{"compound": "LaPdCuSn2", "space_group": "P21/m", "system": "(010) surface, 11.1 Å film", "method": "AM05", "DOS near EF (about ±0.2 eV) [states/eV per atom]": 0.567}
{"compound": "RuPtNi2Al4", "space_group": "P4mm", "system": "(110) surface, 10.6 Å film", "method": "HSE06", "DOS near EF (about ±0.2 eV) [states/eV per atom]": 0.271}
{"compound": "CoNiCu2", "space_group": "R-3m", "system": "(11-20) surface, 7.4 Å film", "method": "HISS", "remark": "doubtful: the cells may be in different spin or electronic states, so their differences needn't come from the stated change", "DOS near EF (about ±0.2 eV) [states/eV per atom]": 0.267, "spin polarisation of the electronic states near the Fermi level [%]": -1.41, "largest single-site spin moment (m_max) [μ_B]": 2.017}
{"compound": "CGaMo2", "space_group": "R3m", "method": "PBEsol", "DOS near EF (about ±0.2 eV) [states/eV per atom]": 0.521, "average electron speed at the Fermi level [10⁵ m/s]": 4.605}